tetragonal AgCa4Pt [P4/mmm, No. 123] was studied in DFT-r2SCAN, where its principal component of the electric field gradient at the platinum site equals 0.30 ×10²¹ V/m² and its EFG asymmetry (Pt) equals 0.00.

Within DFT-r2SCAN, V2PtGe [P4/mmm] is found to have a relative energy of the lowest-lying non-altermagnetic spin structure (lowest altermagnet taken as zero) of 4.1 meV per magnetic atom.